compound	symmetry	theory	result
PdAuSi	F-43m	r2SCAN	calculated band gap 0.00 eV
ordered NpBr0.5Cl2.5	Pm	r2SCAN+rVV10 shifted to the HSE06 gap	refractive index at 589 nm (at 3° from a) 1.96; refractive index at 589 nm (nearly perpendicular to the ab plane) 1.97; refractive index at 589 nm (along b) 2.02